{"compound": "Si0.5Ge0.5(100)-(2×1):H (one H per dimer atom)", "system": "etch step (*Si)GeH3 → *SiH + GeH2(g) (GeH2 leaving; once the site has reacted with 2 H2), site: Ge, initial bonds (Å): H 1.53, H 1.53, H 1.54, Si 2.40, bonds broken: 1.53 and 2.40 Å, cell area: 1.22 nm²", "method": "r2SCAN+rVV10", "remark": "may include the relief of strain in an etched pit; one random arrangement of the alloy", "r(Si–H) (newly formed bond, product) [Å]": 1.49}
{"compound": "Si(111), with one H on each top Si atom", "system": "etch step (*Si)SiI3 + HF(g) → *SiH + SiI3F(g) (HF breaking the last Si-Si back bond), 1.15 nm² cell", "method": "r2SCAN+rVV10", "r(Si–H) (newly formed bond, product) [Å]": 1.50}